Computed values

We ran TM on tetragonal HfTiW₄N₂ in P4mm, tetragonal (superlattice with 1/1 periodicity) and found that its mean density of states in a window of roughly ±0.4 eV centred on EF is 0.576 states/eV per atom.
We ran OFR2 on monoclinic Ca₂AuO₃ in C2/m, monoclinic (remark: doubtful: it includes the strain energy of another functional's geometry) and found that its E_form is -2.04 eV per atom.
We ran SG4 on tetragonal ZrNbGa in P4/nmm, tetragonal and found that its E_form is -0.48 eV per atom.
We ran DD-RSH-CAM on scheelite ZrGeO₄ and found that its median optical transition energy E_med is 11.98 eV.